At the DFT-LDA level, a chlorine substitutional on sulfur in a sheet of MoS<sub>2</sub> (molybdenum(IV) sulfide) (7.14% Cl-doped) (remark: doubtful) shows an E<sub>vac</sub> − E<sub>F</sub> of 4.4 eV.

At the GGA-PBEsol level, a (010) slab of IrPtSi<sub>2</sub> in P2<sub>1</sub>/m, #11 (t<sub>film</sub> = 5.3 Å) shows an E<sub>vac</sub> − E<sub>F</sub> of 4.9 eV.

According to GGA-PBEsol, a (11-20) slab of Si<sub>2</sub>CGe in P3m1, #156 (t<sub>film</sub> = 5.1 Å) has an E<sub>vac</sub> − E<sub>F</sub> of 5.0 eV.

At the r²SCAN level, a (101) slab of Th<sub>2</sub>Al in I4/mcm, #140 (t<sub>film</sub> = 6.7 Å) shows an E<sub>vac</sub> − E<sub>F</sub> of 3.1 eV.

According to GGA-PBEsol, a (0001)-oriented slab of Ti (titanium) (≈12 Å thick, Ti → Ta substitution at the outermost Ti sites) has an E<sub>vac</sub> − E<sub>F</sub> of 3.5 eV.

According to GGA-PBEsol, the (0001) surface of InC in P63/mmc (7.5 Å film) has an E<sub>vac</sub> − E<sub>F</sub> of 4.5 eV.

According to GGA-PBE, a (010) slab of ordered NiGe<sub>0.5</sub>Si<sub>0.5</sub> in Pmn2<sub>1</sub>, #31 (t<sub>film</sub> = 10.5 Å) has an E<sub>vac</sub> − E<sub>F</sub> of 4.4 eV.

In experiments on HfN (Fm-3m), the work function is 3.7 eV. According to GGA-PBE, the (001) surface of rock-salt HfN in Fm-3m (9.0 Å film) has an E<sub>vac</sub> − E<sub>F</sub> of 2.2 eV.

According to DFT-LDA, a (001) slab of W<sub>2</sub>MoSi<sub>6</sub> in Fmmm, #69 (t<sub>film</sub> = 13.6 Å) has an E<sub>vac</sub> − E<sub>F</sub> of 4.8 eV.

According to revPBE, a (010) slab of TiNbAl<sub>4</sub> in Amm2, #38 (t<sub>film</sub> = 7.8 Å) has an E<sub>vac</sub> − E<sub>F</sub> of 3.8 eV.

At the PW91 level, a (11-20) slab of TiNbN<sub>2</sub> in P-6m2, #187 (t<sub>film</sub> = 4.4 Å) shows an E<sub>vac</sub> − E<sub>F</sub> of 3.3 eV.

At the DFT-LDA level, the (001) surface of Mg2LaNi in Cmcm (8.2 Å film) shows an E<sub>vac</sub> − E<sub>F</sub> of 3.4 eV.

Experiment gives ZrN (Fm-3m) a work function of 3.9 eV. According to GGA-PBEsol, a (001) slab of rock-salt zirconium mononitride (t<sub>film</sub> = 20.5 Å) has an E<sub>vac</sub> − E<sub>F</sub> of 2.3 eV.

At the GGA-PBEsol level, a (100) slab of PdNiSi<sub>2</sub> in Pmn2<sub>1</sub>, #31 (t<sub>film</sub> = 8.5 Å) shows an E<sub>vac</sub> − E<sub>F</sub> of 4.8 eV.

At the r²SCAN level, a (010) slab of VCo<sub>2</sub>NiSi<sub>2</sub> in P2<sub>1</sub>/m, #11 (t<sub>film</sub> = 5.3 Å) shows an E<sub>vac</sub> − E<sub>F</sub> of 4.9 eV.

According to DFT-LDA, a (010) slab of Os<sub>2</sub>P<sub>2</sub>NCl in Pc, #7 (t<sub>film</sub> = 16.8 Å) has an E<sub>vac</sub> − E<sub>F</sub> of 5.4 eV.

At the DFT-LDA level, the (001) surface of Mo4GaSe8 in F-43m (15.2 Å film) (remark: doubtful) shows an E<sub>vac</sub> − E<sub>F</sub> of 5.1 eV.

According to MS2, a (001)-oriented slab of ZrC (zirconium monocarbide) (≈9-Å-thick layer) has an E<sub>vac</sub> − E<sub>F</sub> of 3.9 eV.

At the DFT-LDA level, the (11-20) surface of CoPtSi4 in R-3m (3.9 Å film) shows an E<sub>vac</sub> − E<sub>F</sub> of 5.0 eV.

At the r²SCAN level, the (100) surface of Cu3Al in Pmmn (6.4 Å film) shows an E<sub>vac</sub> − E<sub>F</sub> of 4.8 eV.

According to DFT-LDA, a (100)-oriented slab of Ta<sub>3</sub>B<sub>2</sub> (≈9 Å thick, Ta → V substitution at the outermost Ta sites) has an E<sub>vac</sub> − E<sub>F</sub> of 4.2 eV.

At the GGA-PBEsol level, a (001) slab of Ta<sub>3</sub>GeSi<sub>5</sub> in C2, #5 (t<sub>film</sub> = 13.2 Å) shows an E<sub>vac</sub> − E<sub>F</sub> of 4.3 eV.

At the GGA-PBEsol level, the (010) surface of Pt2Mo-type VNi2 in Immm (5.3 Å film) shows an E<sub>vac</sub> − E<sub>F</sub> of 4.6 eV.

Experiment gives Lu (hcp, P63/mmc) a work function of 3.3 eV. At the WC level, a (11-20) slab of hcp lutecium (t<sub>film</sub> = 8.6 Å) shows an E<sub>vac</sub> − E<sub>F</sub> of 2.4 eV.